{"formula": "zinc aluminum selenide (ZnAl2Se4)", "sg": "Pm", "xc": "r2SCAN+rVV10", "energy separation ΔE to the next valence band [eV]": 0.92}
{"formula": "rubidium cadmium bromide (Rb4CdBr6)", "sg": "R-3c", "xc": "r2SCAN+rVV10", "ΔE_hull [meV/atom]": 0.0, "cohesive energy per atom [eV atom⁻¹]": 2.99, "density [g cm⁻³]": 3.98}
{"formula": "Sc5Ga3", "sg": "P63/mcm", "xc": "r²SCAN", "mean atomic volume [Å^3/atom]": 21.0}
{"formula": "yttrium palladium silicide (YPd4Si)", "sg": "Cmmm", "xc": "r²SCAN", "bulk modulus [GPa]": 155}
{"formula": "BaSr2Zn4", "sg": "Immm", "xc": "r²SCAN", "Ba 5p PDOS per atom integrated over occupied states": 6.0, "barium 5p band centre (filled states only, Fermi level at zero) [eV]": -13.93, "Zn 3d PDOS per atom integrated over occupied states": 10, "zinc 3d band centre (filled states only, Fermi level at zero) [eV]": -7.38}
{"formula": "ErAgS2", "sg": "I41md", "xc": "r²SCAN", "m_h* (ab plane) [m₀]": 0.43, "c-axis hole effective mass [m₀]": 3.7}
{"formula": "thallium silver iridium fluoride (TlAgIrF6)", "sg": "C2", "xc": "r²SCAN", "electron effective mass [m₀]": 30.00}
{"formula": "Ca-Zn-Al compound CaZn6Al", "sg": "P4/mmm", "xc": "r²SCAN", "average QTAIM charge of Ca [e]": 1.41, "average QTAIM charge of Zn [e]": -0.38, "average QTAIM charge of Al [e]": 0.88}
{"formula": "Sc-Zr-Ti-Al compound ScZrTiAl", "sg": "P4/nmm", "xc": "r²SCAN", "imaginary dielectric function ε_2 (interband only) at 0.5 eV": 83, "imaginary dielectric function ε_2 (interband only) at 0.75 eV": 65, "imaginary dielectric function ε_2 (interband only) at 1 eV": 40, "imaginary dielectric function ε_2 (interband only) at 1.25 eV": 32, "imaginary dielectric function ε_2 (interband only) at 1.5 eV": 26, "imaginary dielectric function ε_2 (interband only) at 2 eV": 27}
{"formula": "copper ruthenium oxide (Cu2RuO5)", "sg": "C2/m", "xc": "r²SCAN", "formation enthalpy [eV atom⁻¹]": -0.75}
{"formula": "Y-Zn compound YZn4", "sg": "Cmcm", "xc": "r²SCAN", "imaginary dielectric function ε_2 (interband only) at 3 eV": 13, "imaginary dielectric function ε_2 (interband only) at 5 eV": 8.0}
{"formula": "cerium hafnium oxide (Ce5Hf2O12)", "sg": "C2/m", "xc": "r2SCAN+U", "N(E_F) [per eV per atom]": 0.84}